Computed values

rhodium(111) on top of tetragonal zirconia-structured zirconia(101) / r2SCAN+rVV10 (remark: this method failed a lab check: a work of adhesion's change between two substrates) / interface separation energy: 1.56 J/m2 / adhesion energy Wad (capped at twice the metal's surface energy): 1.56 J/m2 / contact angle: 115 °
α-Al(111) on top of trigonal MgBe2N2(0001), lattice match 3 / r2SCAN+rVV10 (remark: this method failed a lab check: work of separation) / work of separation per unit area: 1.09 J/m2
tetragonal InGaP2(001) [zincblende (100)] on top of cubic magnesium sulfide (100) / r2SCAN+rVV10 / work of separation per unit area: 0.423 J/m2 / d_min (film–substrate): 2.45 angstrom / interface dipole (ID): 1.20 eV
hexagonal tungsten carbide (10-10) on top of rhombohedral copper gallium oxide (01-12) / r2SCAN+rVV10 (remark: this method failed a lab check: work of separation) / work of separation per unit area: 2.09 J/m2
cubic barium stannate (110) on top of cubic magnesium aluminate (110), lattice match 2 / r2SCAN+rVV10 / work of separation per unit area: 2.96 J/m2 / d_min (film–substrate): 1.86 angstrom / interface dipole (ID): 0.00839 eV
cubic Cu3Au(100) on top of tetragonal silver pertechnetate (001) / r2SCAN+rVV10 (remark: this method failed a lab check: work of separation) / work of separation per unit area: 1.66 J/m2
Fm-3m NaBr(100) on Pbam PbZrO3(001) / r2SCAN+rVV10 / work of separation per unit area: 0.945 J/m2 / d_min (film–substrate): 2.51 angstrom / interface dipole (ID): 0.978 eV
hexagonal lanthanum bromide (10-10) on top of high-temperature hexagonal barium aluminate (0001) / r2SCAN+rVV10 / work of separation per unit area: 0.650 J/m2 / d_min (film–substrate): 2.12 angstrom / interface dipole (ID): 1.58 eV
α-Ge3N4(10-10) on top of cubic gallium arsenide (110) / r2SCAN+rVV10 / work of separation per unit area: 1.68 J/m2 / d_min (film–substrate): 1.86 angstrom / interface dipole (ID): 0.290 eV
cubic LuNiSb(100) on top of cubic lead selenide (100), lattice match 2 / r2SCAN+rVV10 / work of separation per unit area: 1.74 J/m2 / d_min (film–substrate): 2.48 angstrom / interface dipole (ID): -0.0591 eV
tetragonal AlGaAs2(100) [zincblende (110)] on top of cubic germanium telluride (100) / r2SCAN+rVV10 / work of separation per unit area: 0.581 J/m2 / d_min (film–substrate): 2.54 angstrom / interface dipole (ID): 0.299 eV
pyrite-type palladium diarsenide (110) on top of fcc copper(110), lattice match 4 / r2SCAN+rVV10 / work of separation per unit area: 2.29 J/m2 / d_min (film–substrate): 2.28 angstrom / V_CPD: 0.339 eV
tetragonal copper dialuminide (101) on top of tetragonal K2HgO2(001) / r2SCAN+rVV10 (remark: this method failed a lab check: work of separation) / work of separation per unit area: 0.308 J/m2
face-centered cubic silver(111) on top of hexagonal Ta3AlC2(0001) / r2SCAN+rVV10 / work of separation per unit area: 3.30 J/m2 / d_min (film–substrate): 2.67 angstrom / V_CPD: -0.669 eV
F-43m BP(110) on Fdd2 Ba3P4(100) / r2SCAN+rVV10 / work of separation per unit area: 1.11 J/m2 / d_min (film–substrate): 2.00 angstrom / interface dipole (ID): 2.26 eV
cubic PdCu3(100) on top of hexagonal tungsten carbide (10-10) / r2SCAN+rVV10 / work of separation per unit area: 3.71 J/m2 / d_min (film–substrate): 1.90 angstrom / V_CPD: -0.827 eV
F-43m InP(110) on P63/mmc AgCoO2(10-10) / r2SCAN+rVV10 / work of separation per unit area: 0.924 J/m2 / d_min (film–substrate): 2.17 angstrom / interface dipole (ID): -0.242 eV
cubic neodymium hexaboride (111) on top of fcc copper(111), lattice match 2 / r2SCAN+rVV10 / work of separation per unit area: 2.25 J/m2 / d_min (film–substrate): 2.05 angstrom / V_CPD: -0.747 eV
monoclinic barium bismuthate (001) on top of 4H silicon carbide (0001)B, lattice match 2 / r2SCAN+rVV10 / work of separation per unit area: 3.10 J/m2 / d_min (film–substrate): 1.62 angstrom / interface dipole (ID): -1.77 eV
cubic TiIr3(111) on top of delafossite PtCoO2(0001) / r2SCAN+rVV10 / work of separation per unit area: 6.39 J/m2 / d_min (film–substrate): 2.71 angstrom / V_CPD: -0.320 eV
cubic strontium oxide (100) on top of trigonal tellurium(10-10) / r2SCAN+rVV10 / work of separation per unit area: 0.443 J/m2 / d_min (film–substrate): 2.24 angstrom / interface dipole (ID): -1.59 eV
P63/mmc Co(10-11) on R-3m Bi(01-12) / r2SCAN+rVV10 / work of separation per unit area: 2.14 J/m2 / d_min (film–substrate): 2.67 angstrom / V_CPD: 0.903 eV
ruthenium(0001) on top of Sr-ended strontium hafnate (101) / r2SCAN+rVV10 (remark: this method failed a lab check: a work of adhesion's change between two substrates) / interface separation energy: 1.03 J/m2 / adhesion energy Wad (capped at twice the metal's surface energy): 1.03 J/m2 / contact angle: 133 °
CsCl-type ErMg(100) on top of hexagonal ruthenium(10-10), lattice match 2 / r2SCAN+rVV10 / work of separation per unit area: 4.25 J/m2 / d_min (film–substrate): 2.51 angstrom / V_CPD: -1.75 eV
tetragonal NbRu(111) on top of orthorhombic BaCu2S2(100) / r2SCAN+rVV10 (remark: this method failed a lab check: work of separation) / work of separation per unit area: 3.41 J/m2
cubic zirconium dodecaboride (100) on top of fcc copper(100), lattice match 3 / r2SCAN+rVV10 / work of separation per unit area: 3.60 J/m2 / d_min (film–substrate): 2.12 angstrom / V_CPD: 0.143 eV
Pm-3m CoAl(110) on Fm-3m PrH2(110), fit 2 / r2SCAN+rVV10 / work of separation per unit area: 1.90 J/m2 / d_min (film–substrate): 2.71 angstrom / V_CPD: 3.17 eV
cubic Sc4C3(110) on top of cubic lanthanum aluminate (110) / r2SCAN+rVV10 / work of separation per unit area: 2.03 J/m2 / d_min (film–substrate): 2.07 angstrom / interface dipole (ID): -0.696 eV
orthorhombic yttrium monosilicide (111) on top of tetragonal zinc fluoride (110) / r2SCAN+rVV10 (remark: this method failed a lab check: work of separation) / work of separation per unit area: 1.45 J/m2
Pnnm RuSb2(110) on P21/m ZrSe3(001) / r2SCAN+rVV10 / work of separation per unit area: 0.506 J/m2 / d_min (film–substrate): 2.77 angstrom / interface dipole (ID): -0.811 eV
cubic iridium(100) on top of chalcopyrite magnesium germanium phosphide (001) / r2SCAN+rVV10 (remark: this method failed a lab check: work of separation) / work of separation per unit area: 4.01 J/m2
cubic hafnium oxide (111) on top of hexagonal copper(I) iodide (10-10) / r2SCAN+rVV10 / work of separation per unit area: 0.307 J/m2 / d_min (film–substrate): 1.96 angstrom / interface dipole (ID): -0.609 eV